transition state of the gas-phase protolysis SiCl(CH3)2(N(CH3)2) + HCl → SiCl2(CH3)(N(CH3)2) + CH4, singlet reaction channel by ωB97X-D3(BJ) → interatomic distance R(H-C) of the incipient bond 1.22 angstrom, Mayer bond order of the forming H-C bond 0.56
transition state of the gas-phase protolysis Rh(MeCp)(chd) + PH3 → Rh(PH2)(chd) + MeCpH, singlet path; MeCpH: 1-methylcyclopentadiene, chd: 1,3-cyclohexadiene by ωB97X-D3(BJ) → interatomic distance R(H-C) of the incipient bond 1.38 angstrom, Mayer bond order of the forming H-C bond 0.46
the product complex of the gas-phase protolysis Ti(N(CH3)2)3Cp + HI → Ti(N(CH3)2)3I + CpH, singlet by ωB97X-D3(BJ) → distance between the H and C atoms that become bonded in the reaction 1.11 angstrom, Mayer bond order of the H–C bond formed in the reaction 0.91
the transition state of the gas-phase silylation Ru(CH2CHCH2)2(cod) + SiH4 → Ru(CH2CHCH2)(SiH3)(cod) + CH3CHCH2, singlet path; cod: 1,5-cyclooctadiene by ωB97X-D3(BJ) → interatomic distance R(H-C) of the incipient bond 1.65 angstrom, Mayer bond order of the forming H-C bond 0.21
the transition state of the gas-phase protolysis Al(C2H5)3 + CH3CH2OH → Al(CH3CH2O)(C2H5)2 + C2H6, singlet path by ωB97X-D3(BJ) → interatomic distance R(H-C) of the incipient bond 1.51 angstrom, Mayer bond order of the forming H-C bond 0.33
transition state of the gas-phase protolysis Ru(CH2CHCH2)2(cod) + N2H4 → Ru(CH2CHCH2)(NH2NH)(cod) + CH3CHCH2, singlet path; cod: 1,5-cyclooctadiene by ωB97X-D3(BJ) → interatomic distance R(H-C) of the incipient bond 1.29 angstrom, Mayer bond order of the forming H-C bond 0.65
the reactant complex of the gas-phase protolysis Al(CH3)3 + CH3SH → Al(CH3S)(CH3)2 + CH4, singlet by ωB97X-D3(BJ) → distance between the H and C atoms that become bonded in the reaction 3.26 angstrom, Mayer bond order of the H–C bond formed in the reaction 0.00
transition state of the gas-phase protolysis Pt(CH3)Cp(OH)2 + H2O → PtCp(OH)3 + CH4, singlet reaction channel by ωB97X-D3(BJ) → interatomic distance R(H-C) of the incipient bond 1.33 angstrom, Mayer bond order of the forming H-C bond 0.52
the transition state of the gas-phase protolysis Al(CH3O)2(CH3) + CH3OH → Al(CH3O)3 + CH4, singlet path by ωB97X-D3(BJ) → interatomic distance R(H-C) of the incipient bond 1.47 angstrom, Mayer bond order of the forming H-C bond 0.39
the product complex of the gas-phase protolysis Co(EtCp)2 + HI → Co(EtCp)I + EtCpH, doublet; EtCpH: 1-ethylcyclopentadiene by ωB97X-D3(BJ) → distance between the H and C atoms that become bonded in the reaction 1.10 angstrom, Mayer bond order of the H–C bond formed in the reaction 0.92
product complex (PC) for Rh(CH2CHCH2)3 + HBr → Rh(CH2CHCH2)2Br + CH3CHCH2 (protolysis, gas phase), S = 0 by ωB97X-D3(BJ) → distance between the H and C atoms that become bonded in the reaction 1.10 angstrom, Mayer bond order of the H–C bond formed in the reaction 0.96
the reactant complex of the gas-phase protolysis In(CH3)3 + (CH3)2NNH2 → In(CH3N(CH3)NH)(CH3)2 + CH4, singlet by ωB97X-D3(BJ) → distance between the H and C atoms that become bonded in the reaction 2.60 angstrom, Mayer bond order of the H–C bond formed in the reaction 0.03
transition state of the gas-phase protolysis MgCp2 + N2H4 → Mg(NH2NH)Cp + CpH, singlet reaction channel by ωB97X-D3(BJ) → interatomic distance R(H-C) of the incipient bond 1.24 angstrom, Mayer bond order of the forming H-C bond 0.65
reactant complex of the gas-phase protolysis Sc(MeCp)3 + CH3OH → Sc(CH3O)(MeCp)2 + MeCpH, singlet; MeCpH: 1-methylcyclopentadiene by ωB97X-D3(BJ) → distance between the H and C atoms that become bonded in the reaction 1.95 angstrom, Mayer bond order of the H–C bond formed in the reaction 0.15
reactant-side complex in the gas-phase protolytic ligand exchange Al(CH3)2Cl + HN(CH3)2 → Al(N(CH3)2)(CH3)Cl + CH4, S = 0 by ωB97X-D3(BJ) → distance between the H and C atoms that become bonded in the reaction 3.27 angstrom, Mayer bond order of the H–C bond formed in the reaction 0.00